Calculations on N_Si in silicon (Si) (charge +1, Td symmetry) with PBEsol at r²SCAN's lattice yield a mean N–Si distance over 4 neighbors of the defect N atom in a 64-site cell with one k-point of 2.028 Å.